Simulation summary

crystal, space group, system, method, result
ordered Ca3In0.5Ga0.5O, Fm-3m, pressure: 2 GPa, hybrid DFT (HSE06), average volume per atom 21.8 Å3/atom
Sr2ZnGa3Al4, P-4m2, -, vdW-DF-C09, N(E) within ~0.2 eV of E_F 0.192 states/eV per atom